{"compound": "bare (0001) face of ruthenium", "system": "dicarbonyl(cyclopentadienyl)(ethyl)ruthenium adsorbed on a full inhibitor layer of (dimethylamino)trimethylsilane (bound by SiMe3(NMe2) → SiC5H14N* + ½ H2; 1.9 per nm²), less one molecule per cell,, 1.57 nm² periodic slab model", "method": "r²SCAN+rVV10", "shortest distance from the molecule's C to the surface's Ru [Å]": 1.93, "height of the precursor's Ru above the undisturbed layer's top heavy atom [Å]": -2.1, "net Bader charge of the adsorbed molecule [e]": -1.06}